Calculated properties

Within EV93, the barium strontium lead oxide Ba₃SrPb₂O₆ [No. 164] (remark: doubtful) is found to have a directional harmonic mean hole mass ⟨1/m_h*⟩⁻¹ of 6.104 m₀.